Formula & Space group & Theory & Remark & Result \\
\hline
C6H8N10S2Zn & P-1 & r2SCAN+rVV10 & - & C11 18.3 GPa; C12 10.3 GPa; C13 12.7 GPa; C22 24.8 GPa; C23 10.0 GPa; C33 29.3 GPa \\
triclinic ZnMo2O4 & P1 & r2SCAN+U & - & C24 10.8 GPa; C25 -2.2 GPa; C26 -4.9 GPa; C34 7.1 GPa; C35 4.1 GPa; C36 -5.2 GPa \\
C20H28Cl2CoN8O12 & P-1 & r2SCAN+rVV10 & - & energy above the convex hull 480 meV atom⁻¹; cohesion energy 4.41 eV/atom; ρ_calc 1.71 g/cm3 \\
orthorhombic Cu3Zn2Ga & Cmmm & r2SCAN & - & colour parameter L* 80; CIELAB red-green coordinate a* 2; CIELAB yellow-blue coordinate b* -2; CIELAB chroma C* 2 \\
tetragonal CaMg2Pt2 & P4/mbm & r2SCAN & - & R at λ = 450 nm 46 %; R at λ = 550 nm 57 %; R at λ = 633 nm 63 %; R at λ = 650 nm 64 % \\
ZrCoGa2 & I4mm & r2SCAN & - & magnetization M 0.00 μB/atom \\
monoclinic AgCu2TeO6 & C2/c & r2SCAN+U & - & Cu–O nearest-neighbor distance 1.92 Å; Te–O nearest-neighbor distance 1.94 Å; Ag–O nearest-neighbor distance 2.14 Å \\
tetragonal Sc4Zr & I4/m & r2SCAN & - & Fermi-level density of states 1.23 per eV per atom \\
monoclinic Sr3La2YTe6 & C2/m & r2SCAN+rVV10 & metallic, and in good metals electrons carry most of the heat & bulk modulus divided by modulus of rigidity 1.79; longitudinal elastic wave velocity (vl) 3.87 km/s; shear wave velocity 2.19 km/s; mean acoustic wave velocity 2.43 km/s; θD 223 K; minimum lattice thermal conductivity 0.44 W/m-K \\
monoclinic UCuSb2 & P2_1/m & r2SCAN & - & volume per atom 23.4 Å3/atom \\
orthorhombic K3Fe5F15 & Pbam & r2SCAN+U & - & slope of ln(magnetic moment) vs. ln(volume) 0.05; bulk modulus 69.2 GPa \\
hexagonal Sc3Pt2In3 & P-62m & r2SCAN & metallic, and in good metals electrons carry most of the heat & κel at 300 K from the Wiedemann–Franz relation 25 W/m-K; bulk modulus divided by modulus of rigidity 2.18; longitudinal elastic wave velocity (vl) 4.30 km/s; shear wave velocity 2.29 km/s; mean acoustic wave velocity 2.56 km/s; θD 280 K; minimum lattice thermal conductivity 0.67 W/m-K \\
cubic TiCo4Pt & F-43m & r2SCAN & - & optical dielectric constant (real part, 633 nm) -6.0; ε2 at 633 nm 23 \\
tetragonal CuAu4Al3 & I4/mmm & r2SCAN & - & ħω_p (intraband, unscreened) 7.24 eV; minimum Drude plasma frequency over polarization directions 6.08 eV; ħω of the lowest plasmon 16.21 eV; plasmonic quality factor −ε1/ε2 at 633 nm 0.68; solar-weighted absorptance of an optically thick sample 24 %; daylight transmittance of a 10 nm film 17 % \\
monoclinic Li2CeSe3 & C2/m & r2SCAN & - & Vzz at the Ce nucleus 3.15 ×10²¹ V/m²; asymmetry parameter η of the Ce EFG tensor 0.05 \\
cubic ZrNiIrAl & F-43m & r2SCAN shifted to the HSE06 gap & - & optical absorption coefficient for vertical transitions at a wavelength of 589 nm 100 per μm; photovoltaic efficiency limit of a 0.5 μm film from direct optical transitions 26.3 % \\